{"formula": "GaMnPd₁₄", "sg": "P4/mmm, No. 123", "case": "neutral Mn-on-Pd antisite defect (site 3 of 5), simulation box of 32 atoms", "xc": "r2SCAN+rVV10", "electronic DOS in a window of about ±0.4 eV centered on the Fermi energy [states/eV per atom]": 0.996, "spin polarization around the Fermi energy [%]": -7.32, "total spin magnetic moment of the cell [μB]": 17.21, "largest atomic spin magnetic moment [μB]": 4.294}
{"formula": "CaMgSb", "sg": "I4/mmm, No. 139", "case": "Hf on the Ca site, 1/18 substitution", "xc": "TASK", "electronic DOS in a window of about ±0.4 eV centered on the Fermi energy [states/eV per atom]": 0.151}
{"formula": "NbSbTa₂", "sg": "P4₂/mmc, No. 131", "case": "Mo on the Nb site, 1/8 substitution", "xc": "DFT-r2SCAN", "electronic DOS in a window of about ±0.4 eV centered on the Fermi energy [states/eV per atom]": 0.428}
{"formula": "C₂N₃Nb₃V₂", "sg": "P3m1, No. 156", "case": "neutral C monovacancy (next to 3 Nb and 3 V), simulation box of 40 atoms", "xc": "DFT-HSE06", "electronic DOS in a window of about ±0.4 eV centered on the Fermi energy [states/eV per atom]": 0.346}
{"formula": "La₄Se₅Y", "sg": "I4/mmm, No. 139", "case": "Te on the Se site (next to 6 La), 1/25 substitution", "xc": "DFT-PBEsol", "electronic DOS in a window of about ±0.4 eV centered on the Fermi energy [states/eV per atom]": 0.579}
{"formula": "CuHfInNi", "sg": "P3̄m1, No. 164", "xc": "SG4", "electronic DOS in a window of about ±0.4 eV centered on the Fermi energy [states/eV per atom]": 0.530}
{"formula": "AgIn6Au5Sn3", "sg": "P1", "case": "neutral Sn vacancy (site 2 of 3), 30-atom cell", "xc": "DFT-HSE06", "electronic DOS in a window of about ±0.4 eV centered on the Fermi energy [states/eV per atom]": 0.320}
{"formula": "B₄MnY", "sg": "Pbam, No. 55", "case": "Ti on the Mn site, 1/8 substitution", "xc": "DFT-HSE06", "remark": "doubtful: the cells may be in different spin or electronic states, so their differences needn't come from the stated change", "electronic DOS in a window of about ±0.4 eV centered on the Fermi energy [states/eV per atom]": 0.116, "spin polarization around the Fermi energy [%]": -14.11, "total spin magnetic moment of the cell [μB]": 6.954, "largest atomic spin magnetic moment [μB]": 2.204}
{"formula": "Ga₅Ru₂Sr", "sg": "C2/m, No. 12", "xc": "GAM", "electronic DOS in a window of about ±0.4 eV centered on the Fermi energy [states/eV per atom]": 0.571}
{"formula": "AlSc₃Zn₈", "sg": "R3m, No. 160", "case": "Sn on the Al site, 1/4 substitution", "xc": "DFT-r2SCAN", "electronic DOS in a window of about ±0.4 eV centered on the Fermi energy [states/eV per atom]": 0.631}
{"formula": "Ag₆Mg₅Y", "sg": "P2/m, No. 10", "case": "In on the Mg site (site 1 of 3), 10% In doping", "xc": "DFT (LDA)", "electronic DOS in a window of about ±0.4 eV centered on the Fermi energy [states/eV per atom]": 0.343}
{"formula": "TiMo5Ge2", "sg": "P-4m2", "case": "neutral Mo vacancy (next to 2 Ti), 32-atom cell", "xc": "DFT-r2SCAN", "electronic DOS in a window of about ±0.4 eV centered on the Fermi energy [states/eV per atom]": 0.513}
{"formula": "B₂CrW", "sg": "I4₁md, No. 109", "case": "(110) slab, d_slab = 5.3 Å", "xc": "DFT-r2SCAN", "electronic DOS in a window of about ±0.4 eV centered on the Fermi energy [states/eV per atom]": 0.558}
{"formula": "AlCNb₂ MAX phase", "sg": "P6₃/mmc, No. 194", "xc": "DFT-HSE06", "electronic DOS in a window of about ±0.4 eV centered on the Fermi energy [states/eV per atom]": 0.286}
{"formula": "Ag3SbTe4", "sg": "C2/m", "xc": "DFT (LDA)", "electronic DOS in a window of about ±0.4 eV centered on the Fermi energy [states/eV per atom]": 0.434}
{"formula": "Ir₃Si", "sg": "I4/mcm, No. 140", "xc": "r2SCAN+SOC", "electronic DOS in a window of about ±0.4 eV centered on the Fermi energy [states/eV per atom]": 0.549}